Compound & Space group & Case & Functional & Result \\
\hline
Nowotny–Juza LiMgAs & - & +0.75% uniaxial strain along [001] & PBE+D2 & energy relative to the unstrained cell 0.264 meV/atom; uniaxial stress, positive in tension 0.583 GPa \\
GaAlAsSb & P3m1 & +1.8% shear strain between [1-100] and [0001] & optB88-vdW & energy relative to the unstrained cell 0.705 meV/atom; shear stress 0.465 GPa \\
CrMoC$_2$ & R$\bar{3}$m, rhombohedral & -2% biaxial strain in the (0001) plane & MACE-MPA-0 (machine-learned potential) & energy relative to the unstrained cell 11.57 meV/atom; mean in-plane stress, positive in tension -10.04 GPa \\
Ni$_3$Cu$_3$Sn$_2$ & Pmm2, orthorhombic & -0.5% biaxial strain in the (001) plane & MACE-MPA-0 (machine-learned potential) & energy relative to the unstrained cell 0.408 meV/atom; mean in-plane stress, positive in tension -0.967 GPa \\